First-principles data

- Ag8Cu (P-3m1, No. 164): SG4 formation energy 0.0 eV atom⁻¹
- YRu2Zn3 (P6/mmm, No. 191): r2SCAN+rVV10 formation energy -0.2 eV atom⁻¹